Computed values

HSE06 run on wurtzite GaN [P6₃mc], Ca–As defect pair (Ca_Ga–As_N), in its lowest form at each charge (remark: not checked against measurements) finished: change in formation energy at a hydrostatic volume change of -1.5% (charge +2, Fermi level at the valence band top) = 467 meV, change in formation energy at a hydrostatic volume change of +1.5% (charge +2, Fermi level at the valence band top) = -466 meV, change in formation energy at -2% biaxial strain in the (001) plane (charge +2, Fermi level at the valence band top) = 808 meV, change in formation energy at +2% biaxial strain in the (001) plane (charge +2, Fermi level at the valence band top) = -724 meV, change in formation energy at -1% strain under uniaxial stress along [100] in the most favourable orientation (charge +2, Fermi level at the valence band top) = 114 meV, change in formation energy at +1% strain under uniaxial stress along [100] in the most favourable orientation (charge +2, Fermi level at the valence band top) = -165 meV
HSE06 run on diamond cubic Si [Fd-3m], S on Si's site next to Se on Si's site, in its lowest form at each charge finished: change in formation energy at a hydrostatic volume change of -1.5% (charge +1, Fermi level at the valence band top) = 43 meV, change in formation energy at a hydrostatic volume change of +1.5% (charge +1, Fermi level at the valence band top) = -46 meV, change in formation energy at -2% biaxial strain in the (001) plane in the most favourable orientation (charge +1, Fermi level at the valence band top) = 94 meV, change in formation energy at +2% biaxial strain in the (001) plane in the most favourable orientation (charge +1, Fermi level at the valence band top) = 12 meV, change in formation energy at -1% strain under uniaxial stress along [110] in the most favourable orientation (charge +1, Fermi level at the valence band top) = 36 meV, change in formation energy at +1% strain under uniaxial stress along [110] in the most favourable orientation (charge +1, Fermi level at the valence band top) = -25 meV
HSE06 run on HfZrO4 [Pc], W on Hf's site next to Y on Hf's site, an ordered alloy, in its lowest form at each charge (remark: the supercell may bias an open shell's anisotropy; not checked against measurements) finished: change in formation energy at a hydrostatic volume change of -1.5% (charge 0) = 47 meV, change in formation energy at a hydrostatic volume change of +1.5% (charge 0) = -49 meV, change in formation energy at -2% biaxial strain in the (001) plane (charge 0) = 50 meV, change in formation energy at -1% strain under uniaxial stress along [100] (charge 0) = 4 meV, change in formation energy at +1% strain under uniaxial stress along [100] (charge 0) = -7 meV
HSE06 run on diamond-cubic Ge [Fd-3m], C on Ge's site next to In on Ge's site, in its lowest form at each charge finished: change in formation energy at a hydrostatic volume change of -1.5% (charge -1, Fermi level at the valence band top) = -118 meV, change in formation energy at a hydrostatic volume change of +1.5% (charge -1, Fermi level at the valence band top) = 112 meV, change in formation energy at -2% biaxial strain in the (001) plane in the most favourable orientation (charge -1, Fermi level at the valence band top) = -316 meV, change in formation energy at +2% biaxial strain in the (001) plane in the most favourable orientation (charge -1, Fermi level at the valence band top) = 6 meV, change in formation energy at -1% strain under uniaxial stress along [110] in the most favourable orientation (charge -1, Fermi level at the valence band top) = -126 meV, change in formation energy at +1% strain under uniaxial stress along [110] in the most favourable orientation (charge -1, Fermi level at the valence band top) = -3 meV